{"formula": "ordered ZrSe0.75S0.25", "sg": "I4mm", "xc": "MACE-MPA-0 (machine-learned potential)", "bulk modulus [GPa]": 63}
{"formula": "K2AlGaSe4", "sg": "C2", "xc": "DFT (PBEsol)", "bulk modulus [GPa]": 17}
{"formula": "ordered LuAl0.25Ga0.75C", "sg": "Cm", "xc": "r2SCAN meta-GGA", "bulk modulus [GPa]": 115}
{"formula": "ordered Hf0.25Zr0.75PdGe", "sg": "Pm", "xc": "PET-OMat-S+D3(BJ) (machine-learned potential)", "bulk modulus [GPa]": 160}
{"formula": "ordered Mg2Si0.5Ge0.5O4", "sg": "P3m1", "xc": "HSE06 hybrid DFT", "bulk modulus [GPa]": 120}
{"formula": "Ag2AlBO4", "sg": "I-4", "xc": "MACE-MPA-0 (machine-learned potential)", "bulk modulus [GPa]": 134}
{"formula": "Ag3Hf3Pt2", "sg": "P-62m", "xc": "r2SCAN meta-GGA", "bulk modulus [GPa]": 140}
{"formula": "CuAuAg7", "sg": "P312", "xc": "EAM (force field)", "bulk modulus [GPa]": 112}
{"formula": "Co4Fe7Ni4Pd4Pt", "sg": "I4mm", "xc": "EAM (force field)", "bulk modulus [GPa]": 173}
{"formula": "ordered HfTa1.5Nb0.5WSi2", "sg": "Pm", "xc": "PET-OMAD-S (machine-learned potential)", "bulk modulus [GPa]": 185}
{"formula": "ordered SrPb2Te1.5Se1.5", "sg": "C2/m", "xc": "MACE-MPA-0 (machine-learned potential)", "bulk modulus [GPa]": 38}
{"formula": "AlAs2In2N", "sg": "I-4m2", "xc": "MACE-MPA-0 (machine-learned potential)", "bulk modulus [GPa]": 78}
{"formula": "S8Sb4Si", "sg": "F-43m", "xc": "DFT (PBEsol)", "bulk modulus [GPa]": 42}
{"formula": "AsCsZn", "sg": "P4/nmm", "xc": "PET-OMAD-S (machine-learned potential)", "bulk modulus [GPa]": 26}
{"formula": "AlO3Pb", "sg": "Pm-3m", "xc": "r2SCAN meta-GGA", "bulk modulus [GPa]": 160}
{"formula": "Cu2Au2In5Sn3", "sg": "Fmm2", "xc": "MACE-MPA-0 (machine-learned potential)", "bulk modulus [GPa]": 59}
{"formula": "ordered Mo3Sb0.5As0.5", "sg": "Pm-3", "xc": "DFT (PBEsol)", "bulk modulus [GPa]": 242}
{"formula": "Ga5N2P3", "sg": "Imm2", "xc": "DFT (PBEsol)", "bulk modulus [GPa]": 106}
{"formula": "CuNaS4SnZn", "sg": "I-4", "xc": "r2SCAN meta-GGA", "bulk modulus [GPa]": 58}
{"formula": "AlCu12Sn3", "sg": "P-6m2", "xc": "PET-OMat-S (machine-learned potential)", "bulk modulus [GPa]": 109}
{"formula": "InPd2RhSn2Y3", "sg": "Amm2", "xc": "DFT (PBEsol)", "bulk modulus [GPa]": 107}
{"formula": "La2Pd4Zn3Hg", "sg": "C222", "xc": "r2SCAN meta-GGA", "bulk modulus [GPa]": 93}
{"formula": "MgLi2SiSe4", "sg": "I-42m", "xc": "optB88-vdW", "bulk modulus [GPa]": 38}
{"formula": "HfS6SnTi", "sg": "R3", "xc": "rVV10", "bulk modulus [GPa]": 37}
{"formula": "ZrNbMo2Cr4C4", "sg": "I4mm", "xc": "HSE06 hybrid DFT", "bulk modulus [GPa]": 285}
{"formula": "ordered TiMnCoSn0.75Ge0.25", "sg": "P-43m", "xc": "MACE-MPA-0 (machine-learned potential)", "bulk modulus [GPa]": 144}
{"formula": "Cu2SiSeTe2", "sg": "Cmc21", "xc": "MACE-MPA-0 (machine-learned potential)", "bulk modulus [GPa]": 48}
{"formula": "ordered Zr2.5Ti1.5PdAu", "sg": "Imm2", "xc": "r2SCAN meta-GGA", "bulk modulus [GPa]": 132}
{"formula": "Y3Sc2AlIn2N8", "sg": "P2/m", "xc": "MACE-MPA-0 (machine-learned potential)", "bulk modulus [GPa]": 169}
{"formula": "Fe7Ni2", "sg": "P-3m1", "xc": "DFT (PBEsol)", "bulk modulus [GPa]": 200}
{"formula": "CdTa2O6 (cadmium metatantalate)", "sg": "C2/m", "xc": "DFT (PBEsol)", "bulk modulus [GPa]": 116}
{"formula": "BeMg5NiO8", "sg": "Immm", "xc": "DFT (PBEsol)", "bulk modulus [GPa]": 151}